{"compound": "butanal adsorbed on Si(100)-(2×1), with one Cl on each dimer atom", "system": "adsorbed as the whole molecule, 0.85 per square nanometre", "method": "r²SCAN+rVV10", "remark": "at best metastable, as a reacted form is lower in r2SCAN+rVV10", "shortest nonbonded distance from O of the adsorbed species to Cl of the substrate surface [Å]": 3.12}